First-principles data

hybrid DFT (HSE06) gives a V<sub>Ir</sub><sup>0</sup> center (5-fold site) in GeIr<sub>2</sub>LaP (P4/nmm) (30-atom supercell) a N(E) within ~0.4 eV of E<sub>F</sub> of 0.349 states/eV per atom.
optB88-vdW predicts that a (100)-oriented CrO<sub>4</sub>Pd surface (I4<sub>1</sub>md) (9.5 Å thick film) has a work function Φ of 6.24 eV.
hybrid DFT (HSE06) predicts that a (10-10)-oriented HfMnSb<sub>2</sub> surface (P-3m1) (3.4 Å thick film) has a N(E) within ~0.2 eV of E<sub>F</sub> of 0.191 states/eV per atom, a near-E<sub>F</sub> spin polarization of 64.16 % and a largest single-site spin moment (m<sub>max</sub>) of 4.188 μ_B.
hybrid DFT (HSE06) gives a V<sub>Ga</sub><sup>0</sup> center (site 2 of 3) in Ca<sub>4</sub>Ga<sub>3</sub>Mg (P4/mmm) (32-atom supercell) a N(E) within ~0.4 eV of E<sub>F</sub> of 0.410 states/eV per atom.
DFT (r2SCAN) gives FeN<sub>3</sub>Sr<sub>3</sub> (P6<sub>3</sub>/m) a lattice parameter a of 7.606 Å and a cell parameter along the c axis of 5.287 Å.
r2SCAN+D3(BJ) gives a Vac<sub>P</sub><sup>0</sup> center in tavorite-type FO<sub>4</sub>PV (28-atom supercell) a total magnetization of the cell of 1 μ_B and a largest single-site spin moment (m<sub>max</sub>) of 0.167 μ_B.
DFT (PBEsol) gives Na<sub>2</sub>S<sub>4</sub>SnZn (I-42m) a hole effective mass m<sub>h</sub>* harmonically averaged over directions of 1.556 m_e, a Voigt–Reuss–Hill shear modulus of 7.45 GPa, a polycrystalline Young's modulus (Hill) of 21.06 GPa, a C<sub>11</sub> of 46.16 GPa, a C<sub>12</sub> of 41.78 GPa and a C<sub>13</sub> of 29.64 GPa.
DFT (r2SCAN) predicts that Ca substituting for Ti in karrooite (MgTi2O5) (Cmcm) (1 in 12) has a lattice parameter a of 3.762 Å, a lattice parameter b of 9.811 Å, a cell parameter along the c axis of 10.13 Å, an average bond length at the dopant site (6 nearest neighbors) of 2.266 Å and a volumetric strain based on volume per atom of 2.924 %.
DFT (r2SCAN) gives In2Al3BAs6 (Cm) a lattice parameter a of 13.37 Å, a lattice parameter b of 4.002 Å and a cell parameter along the c axis of 11.42 Å.
hybrid DFT (HSE06) gives CuNi<sub>2</sub>Ru<sub>3</sub> (C2) (remark: doubtful: it includes the strain energy of another functional's geometry) an enthalpy of formation of 0.29 eV atom⁻¹.
hybrid DFT (HSE06) gives InNdPt (P-62m) a calculated E<sub>gap</sub> of 0.00 eV.
hybrid DFT (HSE06) predicts that the (010) surface of Hf2TiMoN2 (Amm2) (3.7 Å film) has a calculated E<sub>gap</sub> of 0.00 eV.
DFT (LDA) predicts that a (110)-oriented MgSr<sub>2</sub>Zn surface (P4/mmm) (13.7 Å thick film) has a calculated E<sub>gap</sub> of 0.00 eV.
DFT (PBEsol) predicts that Ca<sub>2</sub>O<sub>8</sub>SrV<sub>2</sub> (C2/m) has a cell volume per atom of 13.0 A^3/atom.
DFT (r2SCAN) gives a (110)-oriented NZr<sub>2</sub> surface (I4<sub>1</sub>/amd) (7.9 Å thick film) a mean nearest-neighbour distance of 2.169 Å, a z<sub>max</sub> − z<sub>min</sub> of the slab's atomic positions of 6.392 Å and a closest atom–atom distance of 2.082 Å.
LC-ωPBE gives Fr<sub>4</sub>Mg<sub>2</sub>SSe<sub>3</sub> (Cm) (remark: doubtful: it includes the strain energy of another functional's geometry) a mixing energy relative to Fr<sub>2</sub>MgS<sub>2</sub> and Fr<sub>2</sub>MgSe<sub>2</sub> in the Ibam structure of 1.342 meV per atom.
DFT (PBEsol) predicts that Co<sub>2</sub>Ge<sub>2</sub>NiRu<sub>5</sub>Si<sub>6</sub> (P1) has a N(E) within ~0.4 eV of E<sub>F</sub> of 0.564 states/eV per atom and a mixing energy relative to CoNi<sub>3</sub>GeSi<sub>3</sub> and CoRu<sub>3</sub>GeSi<sub>3</sub> in the R3 structure of -18.48 meV per atom.
HISS gives In<sub>2</sub>OTi<sub>6</sub> (Fm-3m) a m<sub>e</sub>* of 0.46 m_e.
DFT (LDA) gives S<sub>2</sub>Se<sub>4</sub>Zr<sub>3</sub> (R3) a m<sub>e</sub>* of 0.52 m_e.
DFT (r2SCAN) predicts that GaGeSb (P-3m1) has a N(E) within ~0.4 eV of E<sub>F</sub> of 0.067 states/eV per atom.
DFT (r2SCAN) predicts that a (111)-oriented BIr<sub>6</sub>Sc<sub>2</sub> surface (Fm-3m) (9.2 Å thick film) has a mean nearest-neighbour distance of 2.233 Å, a z<sub>max</sub> − z<sub>min</sub> of the slab's atomic positions of 7.052 Å and a closest atom–atom distance of 2.055 Å.
optPBE-vdW predicts that a V<sub>Co</sub><sup>0</sup> center (next to 6 Co and 6 Pd) in Co<sub>2</sub>Pd (P-62m) (36-atom supercell) has a N(E) within ~0.4 eV of E<sub>F</sub> of 1.060 states/eV per atom, a near-E<sub>F</sub> spin polarization of -72.22 %, a total magnetization of the cell of 44.99 μ_B and a largest single-site spin moment (m<sub>max</sub>) of 1.857 μ_B.
hybrid DFT (HSE06) gives a Ta<sub>Y</sub> center in CuPt<sub>2</sub>Y (I4/mmm) (substitution level 1/8) (remark: doubtful) an energy of substitution of 0.82 eV.
hybrid DFT (HSE06) gives a (11-20)-oriented C<sub>2</sub>MoTaV surface (R3m) (4.5 Å thick film) a N(E) within ~0.2 eV of E<sub>F</sub> of 0.292 states/eV per atom.
DFT (LDA) gives a (100)-oriented AuPt surface (Cmmm) (8.3 Å thick film) an E<sub>surf</sub> of 2.52 J/m².
DFT (PBEsol) gives Mo3WSi4Ge4 (Immm) a N(E) within ~0.4 eV of E<sub>F</sub> of 0.185 states/eV per atom and a mixing energy relative to MoSiGe and WSiGe in the Cmmm structure of 0.344 meV per atom.
hybrid DFT (HSE06) gives Bi<sub>2</sub>PbPo<sub>4</sub> (R-3m) a calculated E<sub>gap</sub> of 0.27 eV.
DFT (r2SCAN) predicts that a (100)-oriented PbS<sub>5</sub>Sn<sub>4</sub> surface (I4) (18.3 Å thick film) has an E<sub>surf</sub> of -0.10 J/m².
BLYP gives a thin (010)-oriented layer of C<sub>2</sub>La<sub>2</sub>O (roughly 9 angstroms thick, using the ordered phase's crystallographic axes, outermost carbon atoms replaced by boron) a N(E) within ~0.2 eV of E<sub>F</sub> of 0.330 states/eV per atom.
SOGGA gives a neutral Ti-on-Ta antisite in Ti2Ta2Co (I4/mmm) (25-atom cell) a N(E) within ~0.4 eV of E<sub>F</sub> of 1.184 states/eV per atom, a near-E<sub>F</sub> spin polarization of -1.40 % and a largest single-site spin moment (m<sub>max</sub>) of 0.383 μ_B.
DFT (PBEsol) gives Mg9Zr3Zn2Cu22 (P31m) (middle pair) a N(E) within ~0.4 eV of E<sub>F</sub> of 0.408 states/eV per atom and an energy change ΔE on forming the pair from isolated defects of 0.053 eV.
DFT (LDA) predicts that a Hf<sub>Zr</sub> center in Ir<sub>3</sub>PtSi<sub>4</sub>Zr<sub>2</sub> (C222) (substitution level 1/6) has a N(E) within ~0.4 eV of E<sub>F</sub> of 0.388 states/eV per atom.